- gas-phase dissociative electron attachment e⁻ + HfCpCl3 → HfCl3 + Cp⁻: ωB97M-V//ωB97X-D3(BJ) (remark: not checked against measurements) reaction threshold energy from thermochemistry at 0 K 2.77 eV
- bare Cu(111) surface, C6H6 adsorbed, supercell area of 0.88 nm²: r²SCAN+rVV10 shortest C–Cu distance between the molecule and the surface (C in the molecule, Cu in the surface) 2.80 Å, net Bader charge of the adsorbed molecule 0.02 e
- monoclinic ZrO$_{2}$, defect pair of a vacancy on the O sublattice and the H interstitial (V$_{O}$–H$_{i}$), charge +1, at a 3-fold site of O, C1 symmetry, local vibrational mode: the highest of 2: HSE06 at r²SCAN's lattice (remark: the H fills the vacancy) ω$_{harm}$ 1318 1/cm
- bare monoclinic HfO2(001), C atom (in C5H7O2; bonded to O and 2 C; one of 2 alike) of reacted acetylacetone (enol) (split into C5H7O2 (on Hf) and H (on O)), coverage 0.95 per nm²: r²SCAN ΔSCF on r²SCAN+rVV10 geometries (remark: not checked against measurements; the surface is metastable, as it has a lower form; other products may be lower) initial-state part of the C 1s shift (relative to C bonded to O and 2 C in gaseous Hacac, 1.31, 1.38 and 1.49 Å from its heavy neighbours) 1.68 eV
- γ-TiCu [P4/nmm], (001) surface orientation, in-plane transport direction orthogonal to [100], no grain boundaries, purely diffuse surface scattering: r²SCAN + a Boltzmann size-effect model (remark: not checked against measurements; its bulk resistivity comes from a calculation that missed its lab check) electrical resistivity as a 5 nm thin film at 295 K 22.5 μΩ-cm, electrical resistivity as a 10 nm thin film at 295 K 19.4 μΩ-cm, electrical resistivity as a 20 nm thin film at 295 K 17.7 μΩ-cm
- aqueous half-reaction [VOF4(H2O)]⁻ + e⁻ ⇌ [VOF4]²⁻ + H2O: r²SCAN-D4/SMD//B3LYP-D4 with no outer waters and a literature proton hydration energy (remark: the same calculation in ωB97M-V/SMD missed its lab check; the method's mean absolute error on like measurements is 0.26 V) standard reduction potential E° versus the standard hydrogen electrode -0.11 V
- am-InGaZnO$_{4}$, In atom (bonded to 6 O; 3.65 Å from the defect) at an O vacancy (charge 0; the missing O was bonded to 2 Ga and 1 Zn; nearest metals Ga at 1.3 Å, Zn at 1.9 Å, Ga at 2.5 Å, Ga at 3.1 Å and Zn at 3.4 Å): LAK on r²SCAN geometries (remark: such values missed their lab check, which had only other elements; a learned potential made the glass) ¹¹⁵In quadrupolar coupling constant C_Q 236 MHz
- HCO(a) → CH(a) + O(a) on the Rh(211) facet: harmonic transition-state theory on optB88-vdW//rev-vdW-DF2 (remark: the same calculation in rev-vdW-DF2 missed its lab check on barriers) log10 of the forward rate coefficient in s⁻¹ at 200 °C 5.7, log10 of the forward rate coefficient in s⁻¹ at 300 °C 7.0, log10 of the forward rate coefficient in s⁻¹ at 400 °C 7.9, log10 of the reverse rate constant in s⁻¹ at 300 °C, per site at unit coverages 3.3
- one Ir atom on a free-standing octahedral (1T) HfSe$_{2}$ monolayer missing one Se atom from the upper face and a nearest Se atom from the lower face: rev-vdW-DF2 on r²SCAN+rVV10 geometries (remark: not checked against measurements; the empty opening is metastable; leaving the opening costs more) energy barrier for passing through the monolayer from the landing site 1.43 eV
- one adsorbed tungsten atom on the (110) surface of W: transition-state theory on RPBE with r²SCAN+rVV10's prefactor (remark: the same calculation in r2SCAN+rVV10 missed its lab check on barriers) per-path rate constant for hopping in the lowest-barrier direction at 25 °C 0.00045 s⁻¹, per-path rate constant for hopping in the lowest-barrier direction at 100 °C 0.60 s⁻¹, per-path rate constant for hopping in the lowest-barrier direction at 250 °C 2200 s⁻¹, per-path rate constant for hopping in the lowest-barrier direction at 400 °C 210000 s⁻¹
- F⁺ fragment ion production via e⁻ + CHF$_{2}$CF$_{2}$ → C$_{2}$HF$_{3}$ + F⁺ + 2e⁻ in the gas phase, parent molecule: 1,1,2,2-tetrafluoroethyl radical: ωB97M-V//ωB97X-D3(BJ) (remark: not checked against measurements) reaction threshold energy from thermochemistry at 0 K 19.96 eV
- Si(100)-(2×1) with two H atoms per dimer, one at each end, C atom (in C6H19AlN3; bonded to 3 H and N; C-N 1.48 Å; one of 2 alike) of reacted Al(NMe2)3 (turned into C6H19AlN3 (with H from the slab, on Si)), surface coverage 0.85 nm⁻²: HSE06 ΔSCF on r²SCAN+rVV10 geometries (remark: its lab check passed, but had no case like this; other products may be lower) BE(C 1s) relative to E$_{vac}$ of the surface prior to adsorption (single-line experimental calibration) 290.97 eV
- reaction Co(Me-amd)2(g) + 2 SiH3CH3(g) → CoSi2(s) + 2 CH3NC(CH3)NCH2(g) + C2H4(g) + 5 H2(g), Me-amd: N,N'-dimethylacetamidinate: ωB97M-V with measured sublimation enthalpies and rev-vdW-DF2's formation energy of the solid (remark: this method missed its lab check) Δ$_{r}$H(298 K) 1.61 eV
- a-Al$_{2}$O$_{3}$ (7.2 F/nm²), Cl atom (bonded to Ta; Cl-Ta 2.26 Å; one of 2 alike) of intact adsorbed TaCl5, surface coverage 0.90 nm⁻²: HSE06 ΔSCF on r²SCAN+rVV10 geometries (remark: not checked against measurements; one small patch, and a learned potential made the glass; the surface is metastable, as it has a lower form; a bond of the surface opens) Cl 2p3/2 binding energy shift vs. Ta-bonded Cl in gaseous TaCl$_{5}$ (Cl–Ta bond length 2.27 Å) -0.62 eV
- adsorbate-free monoclinic WO$_{3}$(001) surface, ordered monolayer of the sulfonic acid C4H10O3S (R-SO3H → RSO3* + H*, R = butyl, H* on a surface anion): BEEF-vdW on rev-vdW-DF2 geometries (remark: this kind of calculation missed its lab check; at one density or more, protons moved, so the layer isn't quite the equation's product) preferred areal density based on per-molecule energy (1.84 versus 3.69) 1.84 molecules/nm²
- GaN(0001), with NH2 on three in four of the top Ga atoms and NH3 on the rest, surface N atom (bonded to 4 Ga; 2.6 Å below the surface's top heavy atom; one of 12 alike): r²SCAN on r²SCAN+rVV10 geometries (remark: the slab has an unscreened polarization field) Bader charge on N in the ground state -1.61 e, Bader charge of N with the core hole (hole charge included) -1.34 e, full span of initial-state N 1s XPS shifts within the set of like atoms (highest − lowest) 0.14 eV
- [VOCl(OH)(H$_{2}$O)$_{2}$] (solvent: water), distorted trigonal bipyramidal, doublet: ωB97M-V/SMD//B3LYP-D4 with no outer waters V–Cl Wiberg BO 0.55, vanadium–oxo Wiberg bond order (WBO) 1.98, Wiberg bond index (WBI) between V and the hydroxo ligand 0.70, lowest V–O(H2O) WBI 0.31, maximum V–OH₂ Wiberg bond index 0.32
- Si(OSiH$_{3}$)F$_{2}$-OSiH$_{3}$ + 2 HF reaction (aqueous, Si-O cleavage, SiO$_{2}$ cluster model), 1 M pre-complexed etchant, +3 explicit H2O, associative route: LC-ωPBE-D3(BJ)/SMD//B3LYP-D4 (remark: this method missed its lab check; in ωB97M-V/SMD it lies below a neighboring minimum, so is no barrier from that side) free energy at 25 °C of the second activated complex (2 hydrogen transfers) relative to the sum of the individual reactant free energies 42.0 kJ/mol
- freestanding (001)-oriented Hf$_{0.5}$Zr$_{0.5}$O$_{2}$ thin film 8 cation layers thick, cut from the ferroelectric orthorhombic Pca2_1 phase, polar c axis, alternating Hf and Zr planes, 2 O per 26 Å² cell on each surface replaced by 2 F apiece, surfaces labeled by the as-cut polarization: r²SCAN on r²SCAN+rVV10 geometries (remark: not checked against measurements) bulk energy of the parent phase with respect to monoclinic P21/c bulk 55.3 meV per cation
- Mo-for-W substitution in a suspended 2H Janus WSSe monolayer: r²SCAN+rVV10 (remark: not checked against measurements) E$_{f}$ (q = 0) relative to bcc Mo and bcc W -0.35 eV
- the aqueous cleavage of the In-O bond of In(OH)2(H2O)-OSi(OH)3 (a cluster model of a silicate of In) by F⁻, 3 further explicit waters, etchant at 1 mol/L, an alternative to the lowest path found, a path on which the metal first binds the new group: LC-ωPBE-D3(BJ)/SMD//B3LYP-D4 (remark: this method missed its lab check; the metal has fewer neighbors than in many solids, so may react far more easily than its film; the metal may hold too few waters; ωB97M-V's barriers on metals are below measured ones; forms with a further bridge, which can be much lower, were left out) ΔG‡ at 25 °C (maximum rise in G from the reactants or any prior minimum) 33.0 kJ/mol
- amorphous In-Ga-Zn-O (In:Ga:Zn = 1:3:6), In atom (with a share of the trapped electrons; neighbours O at 2.09, 2.18, 2.32, 2.57 and 2.61 Å; nearest metal Zn at 2.78 Å; 1.91 Å from the defect) at an O vacancy (charge 0; the missing O was bonded to 1 In and 2 Zn; nearest metals Zn at 1.6 Å, Zn at 1.7 Å, In at 1.9 Å, Zn at 3.0 Å and Zn at 3.0 Å): r2SCAN meta-GGA (remark: a learned potential made the glass) number of s electrons gained within the atom's sphere on introducing the defect 0.08
- sinoite (Si$_{2}$N$_{2}$O), defect pair of a B substitutional on Si and the H interstitial (B$_{Si}$–H$_{i}$), charge 0, atom: B with 3 N at 1.48 to 1.49 Å, part of the defect: r²SCAN ΔSCF (remark: such values missed their lab check, which had only other elements) B 1s core-level binding energy shift relative to substitutional B on the Si site in charge state -1 0.39 eV, B 1s BE shift due to initial-state effects, relative to the B-on-Si defect at q = -1 0.54 eV, final-state screening term in ΔE$_{B}$(B 1s) relative to B_Si(q = -1) -0.15 eV
- HF attack on a Si(OH)$_{2}$F-OSi(OH)$_{3}$ cluster representing SiO$_{2}$ with Si–O bond rupture in aqueous medium, microsolvated by 3 extra waters, 1 mol/L etchant, associative route: r²SCAN-D4/SMD//B3LYP-D4 (remark: this method missed its lab check) free energy of the product complex with respect to the isolated reactants at 25 °C 7.3 kJ/mol
- O-loss channel forming RuF₂⁻ in DEA to gaseous RuOF₂: CCSD(T)//ωB97X-D3(BJ) (remark: not checked against measurements; some of this molecule's thresholds have a large triples correction) reaction threshold energy from thermochemistry at 0 K 2.26 eV
- overlayer of N atoms on the mixed Si/Ti termination of C54-type TiSi$_{2}$(131) (axes chosen so that a < b < c), A = 1.11 nm²: harmonic free energies on rev-vdW-DF2 (remark: not checked against measurements; rough, and ignores reactions; a lower bound, as no denser layer was counted) θ$_{eq}$ at 200 °C and 10 Pa N$_{2}$ 16.3 per nm², θ$_{eq}$ at 300 °C and 10 Pa N$_{2}$ 16.3 per nm², θ$_{eq}$ at 400 °C and 10 Pa N$_{2}$ 16.3 per nm²
- the gas-phase dissociative electron attachment e⁻ + WSF → WF + S⁻: PBE0-D3(BJ)//ωB97X-D3(BJ) (remark: not checked against measurements) reaction threshold energy from thermochemistry at 0 K 3.54 eV
- bare TiN(100), Al atom (bonded to 3 C, and to N of the surface) of intact adsorbed AlEt3, coverage 0.86 per nm²: RPBE ΔSCF on r²SCAN+rVV10 geometries (remark: not checked against measurements; the hole is probably overscreened in this small cell) core-level Al 2p3/2 binding-energy shift (relative to Al bonded to 3 C in gaseous AlEt3, after adding the adsorbate-free surface's work function) -2.86 eV
- cleavage of chlorine from surface-bound SiClI$_{2}$, with SiI$_{2}$ and Cl both staying adsorbed, on NbSi$_{2}$(10$\bar{1}$2) terminated by silicon: harmonic transition-state theory on RPBE//rev-vdW-DF2 log10 of the forward rate coefficient in s⁻¹ at 200 °C 8.9, log10 of the forward rate coefficient in s⁻¹ at 300 °C 9.6, log10 of the forward rate coefficient in s⁻¹ at 400 °C 10.0
- pristine Co(0001), surface Co atom (bonded to 9 Co, and to As of the adsorbate; level with the adsorbate-free surface's top heavy atom; one of 2 alike) beside reacted AsH3 (split into As (on Co) and 3 × H (on Co)), surface coverage 1.19 nm⁻²: r²SCAN on r²SCAN+rVV10 geometries (remark: other products may be lower) Bader charge on Co in the ground state -0.04 e, Bader charge of Co with the core hole (hole charge included) -0.14 e, site-resolved Co spin moment in the electronic ground state 1.67 Bohr magnetons, local spin moment of Co in the presence of the core hole 0.35 Bohr magnetons
- an isolated pair of neutral Cu and La atoms, lowest electronic state found, positive if the La end is positive: scalar-relativistic r²SCAN electric dipole moment at an internuclear distance of 0.7 Å 1.59 D, electric dipole moment at an internuclear distance of 0.8 Å 2.13 D, electric dipole moment at an internuclear distance of 0.9 Å 2.94 D, electric dipole moment at an internuclear distance of 1 Å 4.06 D, electric dipole moment at an internuclear distance of 1.1 Å 5.06 D, electric dipole moment at an internuclear distance of 1.2 Å 5.75 D
- solid Mn(CO)5Cl, molecular crystal, space group Pnma, 4 formula units per primitive cell: PBE0-D4//rev-vdW-DF2 (remark: the same calculation in rev-vdW-DF2 missed its lab check on differences between like compounds; melting and decomposition are ignored; this method overstates metal-organics' vapor pressures, on average over tenfold) log10 vapour pressure (Pa) at -25 °C -1.9, log10 vapour pressure (Pa) at 25 °C 1.0, log10 vapour pressure (Pa) at 75 °C 3.1, solid–vapour equilibrium temperature at 1 Torr 322 K